* extra Rh atom in fluorosilicate glass (SiOF) with 7% F, charge +2, Fermi level at mid-gap, mean over cells' lowest sites: DD-PBE0 on r2SCAN geometries (remark: not checked against measurements; the glass is a bond-switching model) E_sol (ref. free Rh atom) 0.38 eV